Calculated properties

hexagonal La2O3 (P-3m1), Zr migration by the interstitial mechanism, path: the lowest for long-range travel within one plane, charge +2; HSE06 (remark: a rival form or path lies close; the supercell may bias an open shell's anisotropy; not checked against measurements); lowest principal value of the saddle's elastic dipole less the ground state's orientation average (positive if it expands the crystal): 1.4 eV; middle principal value of the saddle's elastic dipole less the ground state's orientation average (positive if it expands the crystal): 5.4 eV; highest principal value of the saddle's elastic dipole less the ground state's orientation average (positive if it expands the crystal): 24.6 eV
Ru (#194), interstitial hydrogen atom paired with a substitutional sulfur atom on the ruthenium site, 96-site supercell, 2.42 Å apart, sharing no host neighbours, H beside 5 Ru; RPBE on rescaled r2SCAN geometries (remark: not checked against measurements); binding energy (positive if they attract): 0.249 eV
the gas-phase ion-pair formation e⁻ + SiH2(SMe) → SiH2⁻ + SMe⁺ (rearranged) + e⁻; ωB97M-V//ωB97X-D3(BJ) (remark: not checked against measurements); thermochemical threshold energy at 0 K: 9.49 eV
O(2×1)/W(110) with threefold-hollow adsorption at θ_O = 0.5, Ti atom (in C6H18N3Ti; bonded to 3 N, and to 2 O of the surface) of the adsorbed product of the step Ti(NMe2)4 → Ti(NMe2)3* + NMe2*, coverage 0.88 per nm²; RPBE ΔSCF on r2SCAN+rVV10 geometries (remark: not checked against measurements; the product may have lower forms; less sure for a transition metal in a compound); core-level Ti 2p3/2 binding-energy shift (relative to Ti bonded to 4 N in gaseous Ti(NMe2)4, after adding the adsorbate-free surface's work function): -0.30 eV
a-InGaZnO4 (6.9 OH/nm²), band of the scissor of SiH2 bonded to N and O (mixed with the C-C stretch of CH3 bonded to C; one mode per cell) at the reacting site before the step O-SiH2(NEt2)* + H2O → O-SiH2(OH)* + HNEt2 (earlier: SiH2(NEt2)2 binds at O-H and loses NEt2 as HNEt2), 1.2 nm² cell; r2SCAN+rVV10 (remark: not checked against measurements; one small patch, and a learned potential made the glass); infrared intensity (per cell, field normal to the surface): 13 km/mol
a-HfO2 (6.7 OH/nm²), band of the antisymmetric C-H stretch of CH3 bonded to Si (6 modes per cell) at the reacting site after the step O-H* + SiMe3(NMe2) → O-SiMe3* + HNMe2, 1.2 nm² cell; r2SCAN+rVV10 (remark: one small patch, and a learned potential made the glass; the product may have lower forms); mean length of the stretching bonds: 1.095 Å; Cartesian force constant between the bond's two atoms (along the bond): 29.8 eV/Å²
bare (111)-oriented silver surface, ordered monolayer of the phosphonic acid C6H7O3P (R-PO(OH)2 → RPO3H* + ½ H2, R = phenyl), 4.63 molecules per nm², 2 per cell; rev-vdW-DF2; mean number of bonds to the surface: 3 per molecule; mean bond length from the molecule's O to the surface's Ag: 2.35 Å
wurtzite AlN (P63mc), C on N's site next to Zr on Al's site, charge -1, spin 1/2, about Cs symmetry, nucleus: N with 3 Al at 1.84 to 1.88 Å and 1 Zr at 2.09 Å, 2.09 Å from the atom with the most spin, mean of 2 alike; DD-PBE0 on HSE06 geometries (remark: rough, as it's sensitive to the k-mesh); isotropic ¹⁴N hyperfine coupling a: 1.62 MHz; axial ¹⁴N hyperfine coupling b (A∥ = a + 2b): 1.30 MHz
Ba/W-codoped HfO2 in the antipolar Pbca phase, 3.12 cation% Ba and 3.12 cation% W, stress-free, one quasi-random Hf30BaWO64 cell; r2SCAN+rVV10 (remark: not checked against measurements); energy relative to the polar Pca21 phase: -23.3 meV per formula unit
thermal ALD of NiSi on Ni/Si-terminated NiSi(010) (axes b < a < c) from Ni(EtCp)2, then SiH2Cl2, doses: 10 Pa for 2 s then 100 Pa for 10 s, with 5 s purges; a mean-field microkinetic model on optB88-vdW//rev-vdW-DF2 (worse than guessing on published processes) (remark: this model missed its lab check; growth from the precursor alone may be false; the model has no sink for the precursor's carbon, so any that stays limits growth; some by-products' volatility is assumed; unlimited, CVD-like growth from an endless supply of gas, with solid C favoured); net Ni growth per cycle (200 °C): 0.38 atoms/nm²; net Si growth per cycle (200 °C): 0.39 atoms/nm²
chlorine interstitial in the subsurface region of Mo(111), 1.9 Cl atoms/nm², most stable site 2.15 to 4.3 Å deep; BEEF-vdW on rescaled rev-vdW-DF2 geometries (remark: the same calculation in rev-vdW-DF2 missed its lab check on pure metals); absorption energy (Cl taken from gaseous HCl minus ½ H2, negative if exothermic): 6.33 eV; energy relative to Cl on the surface: 8.34 eV
F diffusion in bulk fcc Cu; RPBE (remark: the same calculation in r2SCAN missed its lab check); activation energy including any defect formation: 1.04 eV
surface reaction CF3_ads → CF2_ads + F_ads on single-crystal Rh(100); optB88-vdW//rev-vdW-DF2 (remark: not checked against measurements); reaction energy (each species adsorbed separately): -0.56 eV
indium arsenide InAs, Mn_In, charge -1, 5 unpaired electrons, no free-carrier scattering, 1e20 defects/cm³, 300 K, relaxation-time approximation; r2SCAN + T-matrix and Boltzmann transport (remark: this method missed its lab check on dopants that give free carriers; the defect's scattering is probably a little low; leaves out scattering by the defect's spin or reorientation; the change in the bonds probably reaches beyond the atoms calculated; the host's gap nearly or wholly closes in this functional); phonon frequency (below which 50% of the heat is carried): 1.0 THz; phonon mean free path (below which 50% of the heat is carried): 380 nm
O vacancy with added 2 F near the interface of HfO2/SiO2 on Si(001) (model 2), 0.0 Å into the Si from interface 1, the upper (001) face of Si against SiO2; TASK (remark: one site in one model; one charge is only metastable; the same calculation in HSE06 missed its lab check); transition level above valence band of Si (+2/0): -0.38 eV; transition level above valence band of Si (+1/0): -0.84 eV
Re ad-cluster of 2 atoms on a freestanding MoS2 sheet one layer thick, lacking one in 16 of its top S atoms, unreacted with the surface; PBEsol (remark: the same calculation in r2SCAN+rVV10 missed its lab check; only one of the forms has an atom in the vacancy; rests on an intact structure that is metastable against reacting with the surface; the flat form isn't level); energy of the heaped or upright form less the flat-lying form: 3.20 eV
beta-Ga2O3, Li_Ga-In_Ga associate, charge -1, spin 1/2, on the Ga site with 4 O at a mean 1.84 Å and the Ga site with 6 O at a mean 2.00 Å, about C1 symmetry, nucleus: Ga with 6 O at 1.84 to 2.12 Å, 4.21 Å from the atom with the most spin; r2SCAN on HSE06 geometries; quadrupole coupling eQVzz/h of ⁶⁹Ga: -23.6 MHz; net spin on the atom (in its Voronoi cell): 0.000 electrons
near-interface hydrogen interstitial in HfO2/SiO2/strained Si0.75Ge0.25(001) (lattice-matched in plane to Si), 0.6 Å into the Si0.75Ge0.25 from interface 1, the upper (001) face of Si0.75Ge0.25 against SiO2, bonded to 2 Si at charge +1, bonded to 1 Si at charge -1, Fermi level at the VBM of Si0.75Ge0.25, against H2 molecules; HSE06 (remark: one site in one model; its rebonding leaves an atom further out short of a bond; not checked against measurements); formation energy (charge -1): 1.64 eV
4H-SiC, P_Si-As_Si associate, in its lowest form at each charge; HSE06 (remark: the pair may not be bound; not checked against measurements); relaxation volume (charge +2, Fermi level at the valence band top): -0.6 Å³; relaxation volume (charge +2, Fermi level at the conduction band bottom): 0.2 Å³; slope of the formation energy with tensile biaxial strain in the (001) plane (charge +2, Fermi level at the valence band top): -52 meV/%; slope of the formation energy with tensile strain under uniaxial stress along [100] (charge +2, Fermi level at the valence band top, minimum over orientations): -21 meV/%; slope of the formation energy with tensile strain under uniaxial stress along [100] (charge +2, Fermi level at the valence band top, maximum over orientations): -18 meV/%
HfZrO4 (Pc), Si on Hf's site next to a vacancy of O, on the O site with 2 Hf + 1 Zr neighbours at a mean 2.11 Å, net spin 0 μB at charge 0 and 1 μB at charge -1, in a metastable form at charge -1; HSE06 + one-dimensional multiphonon theory (remark: it has rearranged away from the named sites; from an extrapolated curve; such values missed their lab check badly, and real capture can be far faster); direct multiphonon capture cross-section at 300 K (electron capture at charge 0): 4.3e-15 cm²; direct multiphonon capture cross-section at 150 K (electron capture at charge 0): 6.1e-15 cm²; direct multiphonon capture cross-section at 450 K (electron capture at charge 0): 3.4e-15 cm²; direct multiphonon capture coefficient at 300 K (electron capture at charge 0): 3.7e-08 cm³/s; activation energy of the capture cross-section near 300 K (electron capture at charge 0): -0.01 eV
(La, Al) co-substituted perovskite BaTiO3 (3 La on Ba sites and 3 Al on Ti sites per 8 formula units), one quasi-random cell, stress-free, space group Cm; HSE06 on r2SCAN+rVV10 geometries (remark: not checked against measurements); calculated band gap: 3.21 eV
Mo2C (Pbcn), dissolved Ge, rich limits set by the pure elements or spontaneous vacancies, ignoring other compounds; optB86b-vdW on r2SCAN geometries (remark: the same calculation in r2SCAN missed its lab check); equilibrium activation energy of diffusion by Mo vacancies, from its most stable site (Mo-rich): 5.09 eV; equilibrium activation energy of diffusion by Mo vacancies, from its most stable site (C-rich): 4.82 eV
all-amorphous Al2O3-on-InGaZn4O7 stack, O atom (bonded to 2 Al at 1.74 to 1.76 Å and 1 Zn at 1.93 Å; bonded to the added Zn; 3.1 Å into the amorphous Al2O3 from the interface) at Zn on Al's site (charge -1; 2.1 Å into the amorphous Al2O3 from the interface) in a stack; PBEsol ΔSCF on HSE06 geometries (remark: atoms' shifts narrowly missed their lab check; one small model of the interface); core-level O 1s binding-energy shift (relative to the same atom without the defect): -1.05 eV; initial-state part of the O 1s shift (relative to the same atom without the defect): -0.83 eV; final-state (screening) part of the O 1s shift (relative to the same atom without the defect): -0.22 eV
metathesis reaction VCl4 + Si2H6 → VHCl3 + SiH3SiH2Cl in the gas phase; ωB97X-D3(BJ); activation entropy at 298 K and 1 bar (from separated reactants, doublet path): -150.3 J/(mol K); zero-point contribution to the activation enthalpy (from separated reactants, doublet path): 4.5 kJ/mol
SiBr adsorbed on the (010) surface of ScSi with mixed Sc/Si termination (lattice parameters c < a < b); r2SCAN+rVV10//rev-vdW-DF2 (remark: the same calculation in rev-vdW-DF2 missed its lab check; an adsorbate has partly split; some starts fell apart, so it may be short-lived); formation energy (against SiH4(g), HBr(g) and H2(g)): -2.22 eV
a-InGaZnO (In:Ga:Zn = 2:1:3), O atom (neighbours Zn at 1.95 Å (which has 4 O), Zn at 1.99 Å (4 O), Zn at 2.08 Å (4 O), In at 2.27 Å (6 O)), defect-free, quenched sample 1, 1 eV broadening, energy scale calibrated to ZnO's measured peak; LAK with a full core hole on r2SCAN geometries (remark: not checked against measurements; a learned potential made the glass); peak cross-section of the O K-edge absorption (1st of 3 peaks): 1.13 Mb; peak cross-section of the O K-edge absorption (2nd of 3 peaks): 0.83 Mb; peak cross-section of the O K-edge absorption (3rd of 3 peaks): 0.47 Mb
gallium nitride GaN, Be_i-Be_Ga associate, in its lowest form at each charge; r2SCAN (remark: not checked against measurements); lowest principal value of the elastic dipole (positive if it expands the crystal) (charge +1, Fermi level at the valence band top): -5.6 eV; middle principal value of the elastic dipole (positive if it expands the crystal) (charge +1, Fermi level at the valence band top): -2.8 eV; highest principal value of the elastic dipole (positive if it expands the crystal) (charge +1, Fermi level at the valence band top): 3.5 eV
β-phase Si3N4 (0001) surface functionalized with OH at 6.0 groups/nm² and NH at 6.0 groups/nm², etch step (*N)2(*NH)Si(OH) + HF(g) + H2O(g) → (*N)(*NH)SiF(OH) + *NH + H2O(g) (HF breaking the Si-N back bond (to *N), with H2O as the proton's relay), 1.50 nm² cell; RPBE//r2SCAN+rVV10 (remark: r2SCAN+rVV10 missed its lab check on barriers; a higher saddle may lie on the way; the saddle covers only a later part of the step; the saddle covers only part of the step; the surface is metastable, as it has a lower form); reverse barrier (from the adsorbed products): 0.38 eV
a-SiO2 (4.1 OH/nm²), band of the Si-O stretch of OH bonded to Si (mixed with the bend of OH bonded to Si; motion of the slab's own bonds; the lower in wavenumber of 2 such; one mode per cell) at the reacting site after the step O-H* + SiCl4 → O-SiCl3* + HCl, 1.5 nm² cell; PBEsol (remark: not checked against measurements; one small patch, and a learned potential made the glass; another conformer than in r2SCAN+rVV10; the product may have lower forms); infrared intensity (per cell, field normal to the surface): 55 km/mol
PtAl2 (Fm-3m), Os migration by the vacancy mechanism, on Al's site, paired with a vacancy of Al; optB86b-vdW on r2SCAN geometries (remark: not checked against measurements; activation energies built on it missed their lab check); migration barrier (in all three dimensions): 2.41 eV; top of the highest hop in which the guest moves (above the lowest guest-vacancy pair): 2.41 eV
alpha-Al2O3 (R-3c), N on O's site next to interstitial Cu, charge +3, spin 3/2, about C1 symmetry, nucleus: O with 4 Al at 1.90 to 2.13 Å and 1 Cu at 1.92 Å, 2.74 Å from the atom with the most spin, mean of 2 alike; DD-PBE0 on HSE06 geometries; isotropic ¹⁷O hyperfine coupling a: -14.0 MHz; axial ¹⁷O hyperfine coupling b (A∥ = a + 2b): -8.96 MHz; net spin on the atom (in its Voronoi cell): 0.139 electrons
gallium zinc oxide (amorphous, 5 Ga per 1 Zn), Zn atom (neighbours O at 1.92, 1.97, 2.03, 2.10 and 2.37 Å; nearest metal Zn at 3.00 Å; 4.25 Å from the defect) at an O vacancy with two H 3.8 and 4.0 Å away (charge +1; as unbonded H and H on metal; the missing O was bonded to 3 Ga; the metals nearest to the vacant site are Ga at 1.7 Å, Ga at 2.1 Å, Ga at 2.5 Å, Ga at 3.0 Å and Ga at 3.4 Å); LAK on r2SCAN geometries (remark: a learned potential made the glass; this form is never the stable one in HSE06); net s spin on the atom (in its PAW sphere): 0.001 electrons; net p spin on the atom (in its PAW sphere): 0.001 electrons; net d spin on the atom (in its PAW sphere): 0.002 electrons